| Compound | Space group | Method | Result |
|---|---|---|---|
| CuTh2Te6 | Pm | a sum over the Fermi surface (r2SCAN on LDA's structure, without spin-orbit coupling) | transport spin polarization (negative if minority spins dominate) 0.0 % |
| ZrNbCAs | P-3m1, trigonal | r²SCAN | transport spin polarization (negative if minority spins dominate) 0.0 % |
| intermetallic ZrCoSn | P-62m, hexagonal | r2SCAN+rVV10 | transport spin polarization (negative if minority spins dominate) 0.0 %; root-mean-square band velocity at EF 3.17 10⁵ m/s; lowest Drude plasma frequency in any crystal direction 0.87 eV; ρλ 50.9 10⁻¹⁶ Ω m²; minimum ρλ over the transport axes 20.4 10⁻¹⁶ Ω m²; ρλ along the worst axis 202.7 10⁻¹⁶ Ω m² |
| γ-titanium monohydride | P42/mmc, tetragonal | r²SCAN | transport spin polarization (negative if minority spins dominate) 0.0 % |
| cobalt palladium telluride CoPdTe4 | C2/m, monoclinic | r2SCAN+rVV10 | transport spin polarization (negative if minority spins dominate) 0.0 %; Fermi velocity vF 7.23 10⁵ m/s; lowest Drude plasma frequency in any crystal direction 3.26 eV; ρλ 22.0 10⁻¹⁶ Ω m²; minimum ρλ over the transport axes 16.8 10⁻¹⁶ Ω m²; ρλ along the worst axis 33.6 10⁻¹⁶ Ω m² |
| intermetallic Ca3Ag2ZnPb3 | P-6m2, hexagonal | GGA-PBEsol | transport spin polarization (negative if minority spins dominate) 0.0 % |
| sodium copper sulfide NaCu4S4 | P-3m1, trigonal | r2SCAN+rVV10 | transport spin polarization (negative if minority spins dominate) 0.0 %; root-mean-square band velocity at EF 4.61 10⁵ m/s; lowest Drude plasma frequency in any crystal direction 0.28 eV; ρλ 27.5 10⁻¹⁶ Ω m²; minimum ρλ over the transport axes 18.4 10⁻¹⁶ Ω m²; maximum plasma frequency over all directions 3.53 eV |
| intermetallic CuAg3Al9 | I4mm, tetragonal | r2SCAN+rVV10 | transport spin polarization (negative if minority spins dominate) 0.0 %; root-mean-square band velocity at EF 9.83 10⁵ m/s; lowest Drude plasma frequency in any crystal direction 4.33 eV; ρλ 10.6 10⁻¹⁶ Ω m²; minimum ρλ over the transport axes 8.3 10⁻¹⁶ Ω m²; ρλ along the worst axis 23.8 10⁻¹⁶ Ω m² |
| TiO (titanium monoxide) | Pm-3m, cubic | r²SCAN | transport spin polarization (negative if minority spins dominate) 7 %; lowest Drude plasma frequency in any crystal direction 3.78 eV; maximum plasma frequency over all directions 3.78 eV; ρλ 12.6 10⁻¹⁶ Ω m²; minimum ρλ over the transport axes 12.6 10⁻¹⁶ Ω m²; ρλ along the worst axis 12.6 10⁻¹⁶ Ω m² |
| ZrRh | Pnma | r²SCAN | transport spin polarization (negative if minority spins dominate) 0.0 %; lowest Drude plasma frequency in any crystal direction 2.80 eV; maximum plasma frequency over all directions 3.26 eV; ρλ 22.6 10⁻¹⁶ Ω m²; minimum ρλ over the transport axes 20.6 10⁻¹⁶ Ω m²; ρλ along the worst axis 26.4 10⁻¹⁶ Ω m² |
| intermetallic La4Ru3 | I-43d, cubic | r²SCAN | transport spin polarization (negative if minority spins dominate) 0.0 %; lowest Drude plasma frequency in any crystal direction 0.87 eV; maximum plasma frequency over all directions 0.87 eV; ρλ 153.0 10⁻¹⁶ Ω m²; minimum ρλ over the transport axes 153.0 10⁻¹⁶ Ω m²; ρλ along the worst axis 153.0 10⁻¹⁶ Ω m² |
| intermetallic Lu2Ni2Pb | I41/amd, tetragonal | r2SCAN+rVV10 | transport spin polarization (negative if minority spins dominate) 0.0 %; root-mean-square band velocity at EF 5.48 10⁵ m/s; lowest Drude plasma frequency in any crystal direction 2.10 eV; ρλ 13.6 10⁻¹⁶ Ω m²; minimum ρλ over the transport axes 10.0 10⁻¹⁶ Ω m²; ρλ along the worst axis 47.3 10⁻¹⁶ Ω m² |
| strontium tungsten oxide SrWO3 | Pm-3m, cubic | GGA-PBEsol | transport spin polarization (negative if minority spins dominate) 0.0 % |
| cesium molybdenum telluride Cs2Mo3Te3 | P-6m2, hexagonal | GGA-PBEsol | transport spin polarization (negative if minority spins dominate) 0.0 %; ωp,max/ωp,mid 5.1 |
| C54 titanium disilicide | Fddd, orthorhombic | r²SCAN | transport spin polarization (negative if minority spins dominate) 0.0 % |
| lutetium hafnium ruthenium silicide LuHf2Ru3Si3 | Ama2, orthorhombic | r2SCAN+rVV10 | transport spin polarization (negative if minority spins dominate) 0.0 %; root-mean-square band velocity at EF 5.25 10⁵ m/s; lowest Drude plasma frequency in any crystal direction 1.44 eV; ρλ 21.9 10⁻¹⁶ Ω m²; minimum ρλ over the transport axes 8.7 10⁻¹⁶ Ω m²; ρλ along the worst axis 94.9 10⁻¹⁶ Ω m² |
| barium rhenium nitride Ba3ReN3 | P63/m, hexagonal | r2SCAN+rVV10 | transport spin polarization (negative if minority spins dominate) 0.0 %; root-mean-square band velocity at EF 1.80 10⁵ m/s; lowest Drude plasma frequency in any crystal direction 1.27 eV; ρλ 51.2 10⁻¹⁶ Ω m²; minimum ρλ over the transport axes 36.6 10⁻¹⁶ Ω m²; ρλ along the worst axis 63.9 10⁻¹⁶ Ω m² |
| V3P | I-4 | r²SCAN | transport spin polarization (negative if minority spins dominate) 0.0 %; lowest Drude plasma frequency in any crystal direction 1.59 eV; maximum plasma frequency over all directions 1.83 eV; ρλ 25.7 10⁻¹⁶ Ω m²; minimum ρλ over the transport axes 23.4 10⁻¹⁶ Ω m²; ρλ along the worst axis 27.0 10⁻¹⁶ Ω m² |
| ruthenium iridium boride RuIr3B | P3m1, trigonal | r²SCAN | transport spin polarization (negative if minority spins dominate) 0.0 %; lowest Drude plasma frequency in any crystal direction 3.86 eV; maximum plasma frequency over all directions 8.03 eV; ρλ 6.4 10⁻¹⁶ Ω m²; minimum ρλ over the transport axes 4.8 10⁻¹⁶ Ω m²; ρλ along the worst axis 17.6 10⁻¹⁶ Ω m² |
| iridium platinum aluminum phosphide Ir2Pt3Al2P | P-42m, tetragonal | r²SCAN | transport spin polarization (negative if minority spins dominate) 0.0 %; lowest Drude plasma frequency in any crystal direction 2.17 eV; maximum plasma frequency over all directions 2.53 eV; ρλ 25.9 10⁻¹⁶ Ω m²; minimum ρλ over the transport axes 24.6 10⁻¹⁶ Ω m²; ρλ along the worst axis 28.9 10⁻¹⁶ Ω m² |
| Na2CaPdBi4 | P4/nmm | r2SCAN+rVV10 | transport spin polarization (negative if minority spins dominate) 0.0 %; root-mean-square band velocity at EF 10.16 10⁵ m/s; lowest Drude plasma frequency in any crystal direction 2.08 eV; ρλ 15.0 10⁻¹⁶ Ω m²; minimum ρλ over the transport axes 10.7 10⁻¹⁶ Ω m²; ρλ along the worst axis 72.8 10⁻¹⁶ Ω m² |
| NaMg2GeN2 | P21/m, monoclinic | r2SCAN+rVV10 | transport spin polarization (negative if minority spins dominate) 0.0 %; Fermi velocity vF 8.06 10⁵ m/s; lowest Drude plasma frequency in any crystal direction 0.35 eV; ρλ 47.0 10⁻¹⁶ Ω m²; minimum ρλ over the transport axes 16.2 10⁻¹⁶ Ω m²; maximum plasma frequency over all directions 5.10 eV |
| intermetallic Hf2CoGa8 | P4/mmm, tetragonal | r²SCAN | transport spin polarization (negative if minority spins dominate) 0.0 %; lowest Drude plasma frequency in any crystal direction 3.20 eV; maximum plasma frequency over all directions 5.98 eV; ρλ 13.3 10⁻¹⁶ Ω m²; ρ₀λ in the most favourable transport direction 10.5 10⁻¹⁶ Ω m²; ρλ along the worst axis 28.7 10⁻¹⁶ Ω m² |
| calcium platinum silicide Ca2Pt3Si | R-3m, rhombohedral | r²SCAN | transport spin polarization (negative if minority spins dominate) 0.0 %; lowest Drude plasma frequency in any crystal direction 3.99 eV; maximum plasma frequency over all directions 6.38 eV; ρλ 13.7 10⁻¹⁶ Ω m²; minimum ρλ over the transport axes 8.6 10⁻¹⁶ Ω m²; ρλ along the worst axis 19.4 10⁻¹⁶ Ω m² |